First-principles data

monoclinic hafnia [P21/c], calcium-on-hafnium substitution next to a niobium-on-hafnium substitution, charge 0, spin 1/2, about C1 symmetry, nucleus: Hf with 7 O at 2.04 to 2.25 Å, 3.79 Å from the atom with the most spin / PBEsol on HSE06 geometries (remark: this charge is never the stable one; the isotropic part lacks core polarization) / ¹⁷⁷Hf isotropic hyperfine parameter a_iso -4.27 MHz / dipolar ¹⁷⁷Hf hyperfine coupling constant T (A∥ = a_iso + 2T) 0.01 MHz
HfZrO4 (HZO) [Pc], aluminum-on-hafnium substitution next to a nitrogen-on-oxygen substitution, polar orthorhombic phase, Hf and Zr in alternate (001) planes, charge +3, spin 1/2, on the O site with 2 Hf and 1 Zr at a mean 2.11 Å, about C1 symmetry, nucleus: Hf with 7 O at 2.08 to 2.28 Å, 3.03 Å from the atom with the most spin / DD-PBE0 on HSE06 geometries (remark: the isotropic part lacks core polarization) / ¹⁷⁷Hf isotropic hyperfine parameter a_iso 4.51 MHz / dipolar ¹⁷⁷Hf hyperfine coupling constant T (A∥ = a_iso + 2T) 0.72 MHz